Calculated properties

With r2SCAN+U, we obtain for Cs$_{2}$Mn(SO$_{4}$)F$_{3}$ (P2$_{1}$/c, #14) an electrons per atom (filled shells, O 2p) of 4.9, a band centre from the valence band top (filled shells, O 2p) of -3.19 eV, an electrons per atom (filled shells, F 2p) of 5.7 and a band centre from the valence band top (filled shells, F 2p) of -3.62 eV.

Calculations on Ba$_{4}$Pd$_{2}$Au (I-42d, #122) with r²SCAN yield a quadrupole coupling size (Pd) of 86.9 MHz and a highest NQR line (Pd) of 25.2 MHz.

With r²SCAN, we obtain for Y$_{2}$Pt$_{3}$CuSi$_{4}$ (P-4m2, #115) a width of hyperbolic range of 0.00 eV and a mean interband ε2 from 800 to 2500 nm of 26.

Calculations on Ba4Bi3SbO12 (C2/m) with r²SCAN yield a mean Bader charge (Ba) of 1.60 e, a mean Bader charge (Bi) of 2.17 e, a mean Bader charge (Sb) of 2.98 e and a mean Bader charge (O) of -1.32 e.